{"formula": "(1 0 0) CuSnBiTe3 surface", "sg": "P2_1/m", "case": "9.0 Å slab", "xc": "hybrid DFT (HSE06)", "near-Fermi-level density of states (DOS, window half-width ≈ 0.2 eV) [states/eV per atom]": 0.124}
{"formula": "(1 0 0) ordered W0.75Mo0.25 surface", "sg": "P4/nmm", "case": "4.7 Å slab", "xc": "DFT (PBEsol)", "near-Fermi-level density of states (DOS, window half-width ≈ 0.2 eV) [states/eV per atom]": 1.321}
{"formula": "IrB", "sg": "P4/nmm", "xc": "DFT (PBEsol)", "near-Fermi-level density of states (DOS, window half-width ≈ 0.2 eV) [states/eV per atom]": 0.326, "⟨vF⟩ [10⁵ m/s]": 5.270}
{"formula": "Ca5Mg4Y", "sg": "P4/mmm", "xc": "DFT (PBEsol)", "near-Fermi-level density of states (DOS, window half-width ≈ 0.2 eV) [states/eV per atom]": 1.185}